Simulation summary

## La-substituted Pbca Hf0.75Zr0.25O2 (antipolar orthorhombic), La/(all cations) = 12.5%, compensating O vacancy site fraction = 3.12%, relaxed lattice parameters and positions (zero stress), one Hf21Zr7La4O62 SQS, no configurational averaging
r2SCAN+rVV10 results
effective coordination number of La: 7.0
mean bond length of La: 2.421 Å
effective coordination number of Hf: 6.5
mean bond length of Hf: 2.125 Å
effective coordination number of Zr: 6.6
mean bond length of Zr: 2.153 Å

## wurtzite gallium mononitride (space group P63mc, hexagonal), Al_Ga-V_N associate, net magnetization 1 μB (q = +2), 0 μB (q = +1)
HISS results
remark: one charge is never the lowest (negative U); the pair isn't bound at some charges; such values missed their lab check
vertical emission energy if radiative (electron capture at charge +2): 2.09 eV
vertical photoionization energy (hole release from charge +2): 1.97 eV

## aqueous-phase first transition state for Ge-Si bond cleavage of GeH(OH)2-SiH3, a SiGe cluster model, by OH⁻ in the presence of N(CH3)4⁺, 3 further explicit waters, etchant at 1 mol/L, its parts already together, associative path; at this point: Ge-O forms and 2 H transfers
ωB97M-V/SMD//B3LYP-D4 results
Ge-Si Wiberg bond order (bond to the leaving group): 0.94
intrinsic atomic orbital charge on the central Ge: 0.99 e
intrinsic atomic orbital charge on the leaving Si: 0.41 e
Ge-O Wiberg bond order (forming bond): 0.20

## amorphous Ga2O3, Ga atom (bonded to 5 O; 2.62 Å from the defect) at interstitial H (charge +1; as a hydroxyl; nearest metals Ga at 2.5 Å, Ga at 2.5 Å, Ga at 2.6 Å, Ga at 2.8 Å and Ga at 2.8 Å)
HSE06 on r2SCAN geometries results
remark: such values missed their lab check; a learned potential made the glass
quadrupole coupling C_Q of ⁷¹Ga: 21.2 MHz

## magnesium aluminium oxide (space group Fd-3m, cubic), spinel structure, tensile strain along [100], other stress components free to relax
r2SCAN meta-GGA results
lowest phonon frequency (over a small supercell's wavevectors without the translations, negative if imaginary, at 12.5% tensile strain): 4.84 THz
lowest phonon frequency (over a small supercell's wavevectors without the translations, negative if imaginary, at 15% tensile strain): 1.05 THz

## α-cristobalite SiO2(101) with single silanols (one OH per surface Si) at 4.9 per nm², reaction O-H* + SbCl3 → O-SbCl2* + HCl (first ligand exchange), A = 1.63 nm² per surface cell
r2SCAN+rVV10 results
remark: not checked against measurements
adsorption energy before reaction (negative if bound): -0.67 eV
reaction energy (from the separated reactants to the separated products): 0.21 eV
reaction energy (from the separated reactants to the separated products, at the best site found): -0.03 eV
reaction energy (from the separated reactants to the adsorbed products, before desorption): -0.18 eV
desorption energy of the gaseous product: 0.39 eV

## layered hexagonal (held flat) AlN with Ca on 16.7% of the cation sites and Si on 16.7% of the cation sites, clamped to the wurtzite phase's (0001) plane at +1% biaxial strain, one quasi-random Al32Ca8Si8N48 cell
DFT (PBEsol) results
remark: not checked against measurements
energy relative to the wurtzite film: 377.7 meV per formula unit

## Ta at the symmetric Σ11 (332)[1-10] tilt GB in face-centered cubic Cu, occupying Cu lattice sites, 3.34 solutes per nm²
PBEsol + Landauer transport results
remark: the same calculation in r2SCAN missed its lab check on pure metals' clean boundaries; may not be converged
specific resistance added to the clean boundary's: 0.299 fΩ m²
specific resistance: 0.480 fΩ m²
mean electron reflection probability: 35.0 %
Landauer conductance per area: 0.7293 ×10¹⁵ S/m²

## borosilicate glass with an atomic ratio B:Si = 4:15 (modeled as Si30B8O72), reaction B-O + HCl → B-Cl + H-O of one molecule with one B-O bond, at one 1.36 Å bond picked as typical, with the attacked B bonded to 3 O, and the leaving O to 1 B and 1 Si at an angle of 143° to the bond, before the molecule comes
r2SCAN+rVV10 results
remark: the glass is a bond-switching model
Bader charge of the attacked B: 2.43 e
Bader charge of the leaving O: -1.63 e

## dissociation of adsorbed MoOCl3 into adsorbed MoOCl2 and Cl on Si-precovered Mo(110) (10.7 Si atoms per nm²), in-plane cell area 1.12 nm²
rev-vdW-DF2 results
remark: this method missed its lab check on clean surfaces' barriers; the surface itself rearranges
activation barrier from the adsorbed reactant: 0.25 eV

## first transition state in the aqueous cleavage of the Si-O bond of Si(OH)2-O in the ring Si(OH)2O(SiH2O) (a cluster model of strained SiO2) by H2PO4⁻, 3 further explicit waters, etchant at 1 mol/L, associative path; at this point: Si-O forms
ωB97M-V/SMD//B3LYP-D4 results
Si-O Wiberg bond order (bond to the leaving group): 0.65
intrinsic atomic orbital charge on the central Si: 1.91 e
intrinsic atomic orbital charge on the leaving O: -1.05 e
Si-O Wiberg bond order (forming bond): 0.09

## Rh atom inserted into amorphous Ta2O5, ground-state site in each structural model, averaged over models
DD-PBE0 on r2SCAN geometries results
remark: not checked against measurements; a learned potential made the glass
transition level above valence band (+3/+2): 2.70 eV
transition level above valence band (+2/+1): 3.11 eV
transition level above valence band (+1/-1): 3.87 eV

## Si0.5Ge0.5(100) with every Si–Ge dimer saturated by OH (on Si) and H (on Ge), adjacent dimers in a row oppositely oriented, Si atom (in C3H9Si; bonded to 3 C, and to O of the surface) of reacted SiHMe3 (split into C3H10OSi (with OH from the slab, with no bond to the surface) and H (on Si)), coverage = 0.82/nm2
r2SCAN ΔSCF on r2SCAN+rVV10 geometries results
remark: its lab check passed, but had no case like this; one random arrangement of the alloy; other products may be lower
core-level Si 2p3/2 binding energy (from the vacuum level of the adsorbate-free surface, calibrated to one measured line): 105.15 eV
core-level Si 2p3/2 binding-energy shift (relative to the substrate's own line): 1.51 eV
initial-state part of the Si 2p3/2 shift (relative to the substrate's own line): -0.55 eV
final-state (screening) part of the Si 2p3/2 shift (relative to the substrate's own line): 2.06 eV

## Al(C2H5)3 adsorbed on Al-terminated Al3Ta(110) precovered with 17.2 Al per nm², 1.4 nm² cell
rev-vdW-DF2 results
shortest bond from adsorbate Al to surface Al: 2.87 Å
longest Al-C bond length within the adsorbate: 2.02 Å
C-C bond length within the adsorbate: 1.53 Å

## hafnium(IV) silicate (space group I41/amd, tetragonal), point defect Fe_Hf, charge 0, spin 3, about C1 symmetry, nucleus: O with 1 Si at 1.63 Å, 1 Fe at 1.99 Å and 1 Hf at 2.23 Å, 1.99 Å from the atom with the most spin, mean of 2 alike
HSE06 hybrid DFT results
remark: the ground state is unsure
isotropic ¹⁷O hyperfine coupling a: -12.4 MHz
axial ¹⁷O hyperfine coupling b (A∥ = a + 2b): -1.83 MHz
net spin on the atom (in its Voronoi cell): 0.090 electrons
net s spin on the atom (in its PAW sphere): 0.009 electrons
net p spin on the atom (in its PAW sphere): 0.071 electrons

## reaction IrCp(CO)2* → Ir(CO)2* + (Cp)* on Ir(100)
rev-vdW-DF2 results
remark: this method missed its lab check; it probably has a faster way to split
energy of the transition state relative to the gas-phase reactant: -3.97 eV

## molybdenum mononitride (space group Pnma, orthorhombic), point defect S_i, another low-energy configuration, substitutional S on the N sublattice with the ejected N left off-lattice, S with 6 Mo and 6 N neighbors and 0.06 Å from the closest N site of the perfect crystal
RPBE on rescaled r2SCAN geometries results
remark: not checked against measurements; the small cell strains the interstitial, raising its energy
relative energy (above r2SCAN's most stable site, which has S next to 6 Mo and 7 N, host N displaced off the lattice sites; without zero-point energy): 0.21 eV

## the reaction SiHCl3* → SiCl3* + H* on Co/Si-terminated CoSi(100) precovered with 1.9 (EtCp) per nm², 1.56 nm² cell
r2SCAN+rVV10//rev-vdW-DF2 results
remark: the same calculation in rev-vdW-DF2 missed its lab check on clean surfaces' barriers; any barrier to entering the layer is left out; the slab's lower magnetic state isn't used
energy of the transition state relative to the gas-phase reactant: -0.13 eV

## baddeleyite-type hafnium(IV) oxide, point defect Er_Hf
DD-RSH-CAM results
remark: this method missed its lab check; 4f levels left out
transition level above valence band (+1/-1): 1.54 eV
transition level below conduction band (+1/-1): 5.30 eV

## gas-phase dissociative electron attachment e⁻ + Y(OEt)3 → Y(OEt)2⁻ + OEt
PBE0-D3(BJ)//ωB97X-D3(BJ) results
remark: not checked against measurements; a structure keeps a stray imaginary mode
thermochemical threshold energy at 0 K: 3.75 eV

## fragmentation of Co(CH3N(CH3)CH2CHN(CH3)CH3)Cl2 into CoCl2 and CH3N(CH3)CH2CHN(CH3)CH3 (all adsorbed) on the silicon-terminated (111) facet of CoSi2
harmonic transition-state theory on RPBE//rev-vdW-DF2 results
remark: a bond is so stretched that an adsorbate may be little more than its pieces
log10 of the forward rate constant in s⁻¹ (200 °C): 13.0
log10 of the forward rate constant in s⁻¹ (300 °C): 13.1
log10 of the forward rate constant in s⁻¹ (400 °C): 13.1

## Ge(110) with a monolayer of H in on-top sites (one per top-layer Ge), recoil ejection of H from the surface, PKA: outermost H with 1 H–Ge bond to the surface, direction: outward normal, cell: 1.36 nm², temperature: 0 K
r2SCAN meta-GGA results
remark: this method missed its lab check on differences between elements' cohesive energies
frozen-atom removal energy (to take neutral H far away with every atom frozen): 3.15 eV

## m-zirconium(IV) oxide, C_O-Cl_O associate, charge -2, spin 1/2, on the O site with 4 Zr at a mean 2.21 Å and the O site with 3 Zr at a mean 2.09 Å, about C1 symmetry, nucleus: Zr with 7 O at 2.06 to 2.29 Å, 5.55 Å from the atom with the most spin
HSE06 hybrid DFT results
remark: not checked against measurements
quadrupole coupling eQVzz/h of ⁹¹Zr: -25.3 MHz
field-gradient asymmetry η: 0.36

## substitutional F at the O site in amorphous InGaZnO4 quenched at 3 K/ps, originally fourfold-coordinated O site, 2.02 Å to Zn, 2.07 Å to In, 2.10 Å to Zn, 2.12 Å to In
HSE06 hybrid DFT results
remark: a learned potential made the glass; not checked against measurements; one site in one model; includes a lasting rearrangement of the glass
Fermi level, counted upwards from the conduction band minimum, at which the ion takes two electrons and parts into a neutral O vacancy and a distant ion (charge +1): 0.67 eV